r²SCAN run on tetragonal SrNiSi3 (I4mm) finished: shear modulus G = 64 GPa, modulus of elasticity = 157 GPa
r²SCAN run on hexagonal Ga2Al4O9 (P63cm) finished: magnetic moment = 0.00 μ_B/atom
r2SCAN+rVV10 run on trigonal ordered Na0.5Li0.5Ga3SnP4 (P3m1), (0001) facet (remark: may be polar) finished: γ_surf = 0.83 J m-2
GGA-PBEsol run on hexagonal ScMoC2 (P63/mmc) finished: magnetic moment = 0.00 μ_B/atom